Calculated properties

Compound & System & Functional & Result \\
\hline
intermediate in the aqueous cleavage of the Si-H bond of Si(OH)3-H by F⁻ with NH4⁺ & 3 further explicit waters, etchant at 1 mol/L, its parts already together, associative path; at this point: adduct & B3LYP-D4/C-PCM & Si–H_LG distance (LG: leaving group) 1.486 Å; Si–F distance to the incoming group 1.770 Å; ∠(new bond, bond to LG) 88 degrees \\
transition state for the gas-phase silylation reaction SiH$_{2}$I$_{2}$ + Si$_{2}$Cl$_{6}$ → SiHI$_{2}$SiCl$_{3}$ + SiHCl$_{3}$ & reaction path with spin multiplicity 1 & ωB97X-D3(BJ) & Si-H distance (breaking bond) 1.62 Å; bond order (Mayer) of the Si–H bond undergoing cleavage 0.42; r_Si–Si (bond being broken) 2.79 Å; Si-Si Mayer bond order (breaking bond) 0.41; Si–Si bond-forming distance 2.76 Å; MBO of the forming Si–Si bond 0.44 \\
an intermediate of the gas-phase oxidative addition RhCl(CO) + SiHCl3 → RhH(SiCl3)Cl(CO) & triplet, with both the old and the new bonds & ωB97X-D3(BJ) & Si-H internuclear distance for the bond broken in going from reactants to products 1.56 Å; Si-H Mayer bond order (bond broken by the reaction) 0.67; Rh–Si separation for the bond created by the reaction 2.47 Å; MBO of the Rh–Si bond that forms in the reaction 0.47; Rh–H separation for the bond created by the reaction 1.80 Å; MBO of the Rh–H bond that forms in the reaction 0.31 \\
gas-phase oxidative addition Rh(hfac)(CO)$_{2}$ + SiH$_{2}$Cl$_{2}$ -> RhH(SiHCl$_{2}$)(hfac)(CO)$_{2}$ (hfac = hexafluoroacetylacetonate) & hfac: hexafluoroacetylacetonate & ωB97X-D3(BJ) & Si···H distance for the cleaved bond in the product 2.60 Å; BO_Mayer(Si–H) of the broken bond in the product 0.04; d(Rh–Si) of the new bond in the product 2.29 Å; Mayer's bond order for the new rhodium-silicon bond in the reaction product 0.98; d(Rh–H) of the new bond in the product 1.54 Å; Mayer's bond order for the new rhodium-hydrogen bond in the reaction product 0.90 \\
first intermediate in the aqueous cleavage of the Si-H bond of Si(SiH3)F2-H (a cluster model of silicon) by OH⁻ with N(CH3)4⁺ & 3 further explicit waters, etchant at 1 mol/L, its parts already together, associative path; at this point: adduct & B3LYP-D4/C-PCM & Si–H_LG distance (LG: leaving group) 1.487 Å; Si–O distance to the incoming group 1.697 Å; ∠(new bond, bond to LG) 117 degrees \\
the second intermediate in the aqueous cleavage of the Si-H bond of Si(OH)3-H by water (helped by NH3) & 3 further explicit waters, etchant at 1 mol/L, associative path; at this point: with the bond broken and a new group on the center & B3LYP-D4/C-PCM & Si–H_LG distance (LG: leaving group) 3.418 Å \\
the first transition state in the aqueous cleavage of the Si-H bond of Si(SiH3)3-H (a cluster model of silicon) by F⁻ & 2 further explicit waters, etchant at 1 mol/L, associative path; at this point: Si-F forms & B3LYP-D4/C-PCM & Si–H_LG distance (LG: leaving group) 1.487 Å; magnitude of the imaginary wavenumber 90 cm-1; length of the forming Si–F bond 2.135 Å; ∠(forming bond, bond to LG) 82 degrees \\